Calculated properties

compound & system & method & remark & nuclear quadrupole coupling constant C_Q of ¹⁷O [MHz] \\
\hline
amorphous InGaZnO$_{4}$ with a low mass density of 5.24 g cm⁻³ & O atom (bonded to 3 Zn at 1.93 to 1.96 Å), defect-free, melt-quenched sample 5 & LAK on r2SCAN geometries & such values missed their lab check; a learned potential made the glass & -2.81 \\